the aqueous cleavage of the Si-N bond of Si(OH)3-N(SiH3)2 (a cluster model of silicon nitride) by two HF, 3 further explicit waters, etchant at 1 mol/L, its parts already together, associative path; ωB97M-V/SMD//B3LYP-D4 (remark: this method missed its lab check); G(product complex) − G(separated reactants) at 25 °C: -24.4 kJ mol⁻¹
Ge–O bond cleavage in Ge(OH)-OGeOH (a cluster model of GeO) by OH⁻ in aqueous solution, microsolvated by 3 extra waters, 1 mol/L etchant, associative route; LC-ωPBE-D3(BJ)/SMD//B3LYP-D4 (remark: this method missed its lab check); G(product complex) − G(separated reactants) at 25 °C: -48.2 kJ mol⁻¹
cleavage of the SiF2-Si backbond by NH2O⁻ in water on an edge of the H-capped Si10 cage model of Si(100), microsolvated by 3 extra waters, 1 mol/L etchant, associative route; ωB97M-V/SMD//B3LYP-D4 (remark: this method missed its lab check); G(product complex) − G(separated reactants) at 25 °C: -149.7 kJ mol⁻¹
the aqueous cleavage of the Al-F bond of AlF2(H2O)3-F by HF, 3 further explicit waters, etchant at 1 mol/L, a path on which the metal first binds the new group; ωB97M-V/C-PCM//B3LYP-D4 (remark: this method missed its lab check); G(product complex) − G(separated reactants) at 25 °C: -6.8 kJ mol⁻¹
aqueous cleavage of the Si-Si bond of SiF-Si across the dimer of a nine-atom cage cut from Si(100) and capped with H (a cluster model of silicon) by water, associative pathway in pure water, 3 extra explicit H2O; PBE0-D3(BJ)/SMD//B3LYP-D4 (remark: this method missed its lab check); G(product complex) − G(separated reactants) at 25 °C: -61.8 kJ mol⁻¹
the aqueous cleavage of the Si-O bond of SiF3-OPO(OH)2 (a cluster model of phosphosilicate glass) by HF, 3 further explicit waters, etchant at 1 mol/L, associative path; ωB97M-V/C-PCM//B3LYP-D4 (remark: this method missed its lab check); G(product complex) − G(separated reactants) at 25 °C: -34.5 kJ mol⁻¹
B–O hydrolysis assisted by H3PO4(aq) in borosilicate glass modeled as the B(OH)2–OSi(OH)3 cluster, microsolvated by 3 extra waters, 1 mol/L etchant, associative route; r2SCAN-D4/SMD//B3LYP-D4 (remark: this method missed its lab check); G(product complex) − G(separated reactants) at 25 °C: 12.5 kJ mol⁻¹
aqueous cleavage of the Si-Si bond of SiH(OH)-SiH2 in the ring SiH(OH)(SiH2)5 (a cluster model of amorphous silicon) by HF, microsolvated by 3 extra waters, 1 mol/L etchant, associative route; ωB97M-V/SMD//B3LYP-D4 (remark: this method missed its lab check); G(product complex) − G(separated reactants) at 25 °C: -88.7 kJ mol⁻¹